Simulation summary

compound	symmetry	case	theory	remark	result
zincblende Si₀.₅Ge₀.₅	F4̄3m, no. 216	Si-site Re (ReSi), an ordered alloy, net spin 1 μB at charge 0 and 0 μB at charge -1	hybrid DFT (HSE06)	such barriers missed their lab check, and real ones can be far lower	height of the crossing point above the initial-state minimum in the configuration coordinate diagram, electron capture at q = 0 1.64 eV; Marcus barrier for electron capture in charge state 0 1.84 eV; E_b (Marcus), hole capture, q = -1 0.81 eV
surface reaction Mo(CH₂CHCH₂)(CO)₂_ads → Mo(CH₂CHCH₂)(CO)_ads + CO_ads over Mo(110)	-	-	harmonic transition-state theory on optB88-vdW//rev-vdW-DF2	the same calculation in rev-vdW-DF2 missed its lab check on barriers	lg(k_fwd/s⁻¹) at 200 °C 11.1; lg(k_fwd/s⁻¹) at 300 °C 11.6; lg(k_fwd/s⁻¹) at 400 °C 11.9; log10 k_b (s⁻¹ per site, unit coverages) at 300 °C 10.8
gas-phase oxidative addition Ir(MeCp) + H2O → IrH(MeCp)(OH)	-	-	ωB97X-D3(BJ)	-	product O-H distance for the bond that was broken 2.43 Å; Mayer bond order of the broken O-H bond in the product 0.00; d(Ir–O) of the new bond in the product 1.92 Å; Ir-O Mayer BO (bond formed, product) 1.00; d(Ir–H) of the new bond in the product 1.61 Å; Ir-H Mayer BO (bond formed, product) 0.95
gas-phase dissociative ionization e⁻ + Y(MeCp) → Y⁺ + MeCp + 2 e⁻	-	-	PBE0-D3(BJ)//ωB97X-D3(BJ)	not checked against measurements; a ground state's spin is unsure	E_th (thermochemical, 0 K) 10.14 eV
low-density amorphous structure of InGaZnO₄ at 4.75 grams per cubic centimetre	-	H atom (of a hydroxyl; nearest O at 1.034 and 1.46 Å; its O has Ga at 1.81 Å (which has 4 O), Zn at 1.96 Å (4 O)) at interstitial H (charge +1; as a hydroxyl; nearest metals Ga at 2.2 Å, Zn at 2.3 Å, Zn at 2.4 Å, In at 3.1 Å and Ga at 3.1 Å)	LAK on r2SCAN geometries	such values missed their lab check, which had only other elements; a learned potential made the glass; includes a lasting rearrangement of the glass	²H quadrupole coupling C_Q (eQV_zz/h) 0.122 MHz; η (EFG) 0.24
gaseous RhClBr2	-	name: dibromochlororhodium	B2GP-PLYP-D3(BJ)//ωB97X-D3(BJ)	not checked against measurements; a ground state's spin is unsure; the ion may have a lower form	adiabatic IE 9.30 eV
gaseous RhI3	-	10 Pa in 100 Pa of N2	unimolecular rate theory on CCSD(T)//PBE0-D3(BJ)	the same calculation in ωB97M-V missed its lab check on main-group rates; the fastest channel needs a change of spin, so may be far slower; a large T1 diagnostic; the program warned about an electronic state; a ground state's spin is unsure	upper-limit log10 k_tot (k_tot in s⁻¹), single-step unimolecular dissociation, all channels, 100 °C -13.9; upper-limit log10 k_tot (k_tot in s⁻¹), single-step unimolecular dissociation, all channels, 200 °C -8.6; upper-limit log10 k_tot (k_tot in s⁻¹), single-step unimolecular dissociation, all channels, 300 °C -5.2; upper-limit log10 k_tot (k_tot in s⁻¹), single-step unimolecular dissociation, all channels, 400 °C -2.9; lower bound on decomposition temperature T_dec, defined by a total one-step unimolecular rate of 0.01 s⁻¹ 450 °C
CH₂CHCH₂* → CH₂CH* + CH₂* reaction on nickel-terminated δ-Ni₂Si(100) (axes b < a < c)	-	-	r2SCAN+rVV10//rev-vdW-DF2	not checked against measurements	surface reaction energy ΔE, each adsorbate in its own cell 0.72 eV
3C-carborundum	-	O–vacancy complex (OC–VSi), 3C polytype, charge -1, spin 1/2, about Cs symmetry, nucleus: Si with 4 C at 1.88 to 1.89 Å, 4.63 Å from the atom with the most spin, mean of 2 alike	r2SCAN on HSE06 geometries	-	N↑ − N↓ in the atom's Voronoi cell 0.005 electrons
amorphous indium gallium zinc oxide with an atomic ratio of In:Ga:Zn = 2:2:1	-	O atom (bonded to 3 In; 3.07 Å from the defect) at interstitial H (charge -1; as a hydroxyl; nearest metals Ga at 2.7 Å, Zn at 2.7 Å, In at 2.9 Å, In at 2.9 Å and In at 3.1 Å)	HSE06 on r2SCAN geometries	such values missed their lab check; a learned potential made the glass; metals trap two of the electrons, and in HSE06 such forms are almost never as stable as charge +1	C_Q(¹⁷O) 4.18 MHz
Rh₂Si	Pnma, no. 62	Cl interstitial (Clᵢ)	DFT (r2SCAN)	a host atom left its site as it relaxed	ΔV_rel, 192-site supercell 23.1 Å³; nearest defect atom–Si distance 2.14 Å; net atomic charge of the Cl defect atom from Bader analysis -0.71 e
Pca2_1 ZrO₂ (001) slab in vacuum (2 cation layers)	-	polar axis c, with 1 × (OH⁻ added on the positive face and H⁺ added on the negative face) per 27 Å² cell	LDA on r2SCAN+rVV10 geometries	not checked against measurements; it may have no barrier to the lower form; only metastable	surface energy per unit area (mean of both faces, relative to the crystal and free H2O at 0 K) 1.15 J/m^2; total energy referenced to the bulk monoclinic (P21/c) crystal and isolated H₂O molecules at T = 0 K 996.2 meV per cation
diamond (carbon)	-	O–vacancy complex (OC–VC), charge -1, spin 3/2, about Cs symmetry, nucleus: C with 3 C at 1.49 to 1.50 Å, 4.23 Å from the atom with the most spin, mean of 3 alike	hybrid DFT (HSE06)	the ground state is unsure	isotropic ¹³C hyperfine coupling constant 91.6 MHz; axial component b of the carbon-13 hyperfine tensor (A∥ = a + 2b) 18.7 MHz; N↑ − N↓ in the atom's Voronoi cell 0.525 electrons; s-orbital spin population in the atom's PAW sphere 0.047 electrons; spin-up minus spin-down p occupation in the atom's PAW sphere 0.308 electrons
Ti in place of one Si atom 1.5 Å below the Si-terminated CoSi2(111) surface	-	-	rev-vdW-DF2	this method missed its lab check on pure metals; the thin clean slab is slightly more stable with its upper planes slid	substitution energy of Ti for Si relative to bulk Ti and bulk Si -0.29 eV; ΔE_seg (this site minus the equivalent site at 6.1 Å depth) -0.05 eV
amorphous In-Ga-Zn oxide (In:Ga:Zn = 2:1:1)	-	In atom (bonded to 5 O; 3.18 Å from the defect) at an O vacancy (charge +2; the missing O was bonded to 2 In and 2 Zn; nearest metals Zn at 2.2 Å, Zn at 2.4 Å, In at 2.5 Å, In at 2.7 Å and Ga at 2.9 Å)	DFT (r2SCAN)	not checked against measurements; a learned potential made the glass; includes a lasting rearrangement of the glass; without the cell's charged background, about 0.2 eV higher per unit of positive charge; with the core hole its sign may differ	ΔE_B(In 1s, initial state) with respect to the pristine-film In average 0.49 eV; initial-state In 1s core-level shift (CLS) from the same atom's binding energy in the pristine structure 0.27 eV
SiMe3(NMe2) adsorbed on amorphous HfO2 with 6.7 F per nm²	-	coverage 0.84 per nm², intact	HSE06-D3//r2SCAN+rVV10	not checked against measurements; one small patch, and a learned potential made the glass; the surface is metastable, as it has a lower form	adsorption energy (negative if bound) -1.67 eV
SiCl4 adsorbed on amorphous Si3N4 with 4.3 F and 4.3 NH per nm²	-	coverage 0.86 per nm², intact	RPA@PBEsol//r2SCAN+rVV10	not checked against measurements; one small patch, and a learned potential made the glass; the surface is metastable, as it has a lower form	adsorption energy (negative if bound) -0.33 eV
In₂O₃ in the amorphous phase	-	In atom (bonded to 5 O at 2.05 to 2.22 Å), defect-free, quenched sample 2	r2SCAN with semicore states	such values missed their lab check, which had only other elements; a learned potential made the glass	¹¹⁵In NQCC (C_Q) 372 MHz
gaseous MoOF⁻	-	triplet, anion of: fluorooxomolybdenum	ωB97X-D3(BJ)	-	molybdenum–oxygen distance 1.694 Å; molybdenum–fluorine distance 1.930 Å; angle between the Mo–F and Mo–O bonds 143 °
a-Ga-Zn-O (cation ratio Ga:Zn = 5:1)	-	O atom (bonded to 3 Ga; 2.80 Å from the defect) at an O vacancy (charge 0; the missing O was bonded to 2 Ga and 2 Zn; nearest metals Zn at 1.6 Å, Ga at 1.6 Å, Zn at 2.2 Å, Ga at 2.3 Å and Ga at 3.2 Å)	DFT (r2SCAN)	not checked against measurements; a learned potential made the glass; with the core hole its sign may differ	ΔE_B(O 1s, initial state) with respect to the pristine-film O average 0.90 eV; initial-state O 1s core-level shift (CLS) from the same atom's binding energy in the pristine structure 0.55 eV
In-site Al with added H close to the a-Al₂O₃/a-In₃GaZn₂O₈ interface	-	2.3 Å into the amorphous In3GaZn2O8 from interface 1	HISS	one site in one model; a metastable level in HSE06; the glass itself may hold the carrier; the same calculation in HSE06 missed its lab check	E(0/-1) − E_V, with E_V of amorphous In₃GaZn₂O₈ 2.91 eV
titanium diboride	P6/mmm, no. 191	Ni diffusion via vacancies, on Ti's site, paired with a vacancy of Ti	optB86b-vdW on r2SCAN geometries	the same calculation in r2SCAN missed its lab check; may not be converged with the cell's size; an upper bound	E_a for diffusion at constant c_v 4.62 eV
tantalum disilicide	P6₂22, no. 180	Au diffusion via vacancies, on Ta's site, paired with a vacancy of Ta	optB86b-vdW on r2SCAN geometries	not checked against measurements	solute–vacancy binding energy (positive = attractive) 0.22 eV
a-In-Ga-O (cation ratio In:Ga = 1:2)	-	O atom (bonded to 1 In and 2 Ga at 1.83 to 2.17 Å), defect-free, quenched sample 2	HSE06 on r2SCAN geometries	such values missed their lab check; a learned potential made the glass	C_Q(¹⁷O) 5.17 MHz
hydroxylated α-cristobalite SiO₂(101) (single silanols, 4.9 OH/nm²)	-	Sn atom (in C6H20HfN3O3Sn; bonded to O and 3 N) of the adsorbed product of the step Hf-O-H* + Sn(NMe2)4 → Hf-O-Sn(NMe2)3* + HNMe2 (earlier: HfCl4 binds at O-H and loses Cl as HCl, then H2O replaces the grafted group's Cl with OH, releasing HCl (three times)), coverage 0.61 per nm²	PBEsol ΔSCF on r2SCAN+rVV10 geometries	its lab check passed, but had no case like this; its calibration, in a metal, may not carry over; the product may have lower forms	Sn 3d5/2 XPS binding energy referred to the vacuum level of the surface before adsorption and calibrated to a single measured peak 492.18 eV
gas-phase reaction Hf(CH3)2Cp2 + cyclo[NHSiH2NHSiH2] → Hf(cyclo[NSiH2NHSiH2])(CH3)2Cp + CpH	-	second reactant: a molecular model of a silazane ring of two Si; surface modeled: silicon nitride	ωB97M-V//ωB97X-D3(BJ)	-	Eckart κ(T) for the highest transition state at T = 100 °C 3.2; Eckart κ(T) for the highest transition state at T = 200 °C 2; Eckart κ(T) for the highest transition state at T = 300 °C 1.6; Eckart κ(T) for the highest transition state at T = 400 °C 1.4
Ga₂O₃ in the amorphous phase	-	O atom (bonded to 3 Ga at 1.83 to 2.19 Å) (the higher in coupling of 2 such), defect-free, quenched sample 3	LAK on r2SCAN geometries	such values missed their lab check; a learned potential made the glass	C_Q(¹⁷O) 4.72 MHz
eta2-CuAl	-	-	RPBE	not checked against measurements	product of resistivity and mean free path along the a axis, (ρλ)_xx, constant-λ model 14.8 ×10⁻¹⁶ Ω m²; ρλ product (constant mean free path), yy, along b 10.9 ×10⁻¹⁶ Ω m²; zz component of the ρλ product, constant mean free path approximation 12.1 ×10⁻¹⁶ Ω m²; (ρλ)_xz, constant mean free path 1.81 ×10⁻¹⁶ Ω m²; (ρ₀λ)_avg, average over transport directions, constant mean free path 12.3 ×10⁻¹⁶ Ω m²
single Cu self-adatom on Cu(111) under 1.5% biaxial tension	-	-	DFT (PBEsol)	the same calculation in r2SCAN+rVV10 missed its lab check on metal adatoms	adsorption energy referenced to the isolated gas-phase atom (negative if bound) -3.125 eV
Mn(CO) + I⁺ + 2e⁻ channel in the electron ionization of gas-phase MnI(CO)	-	-	CCSD(T)//ωB97X-D3(BJ)	not checked against measurements; includes a large, rough spin-orbit shift; spin-contaminated; a ligand is only loosely held, with no true bond	E_th (thermochemical, 0 K) 12.80 eV
fcc-Cu(111)/melt-quenched-TiN/fcc-Cu(111) stack with a barrier of about 10 Å	-	the lowest in energy of 3 small samples, listed from the bottom up, close-packed rows parallel, the two leads aligned	RPBE	the same calculation in r2SCAN missed its lab check; a learned potential made the glass	rigid W_sep at the weakest rigid cut 1.53 J/m^2; W_sep (relaxed) at the weakest rigid cut 1.01 J/m^2; unrelaxed separation work between the underlying Cu and the TiN 1.53 J/m^2; unrelaxed work of separation of the TiN/upper Cu interface 1.67 J/m^2
krutaite (copper diselenide)	-	r2SCAN structure	HSE06 + Boltzmann transport with a constant mean free path	the same calculation in r2SCAN missed its lab check	apparent charge-carrier density from the modulus of the mean Hall constant at 295 K 2.96 ×10²² cm⁻³; Hall mobility μ_H at 295 K per nanometer of mean free path 1.38 cm2/V·s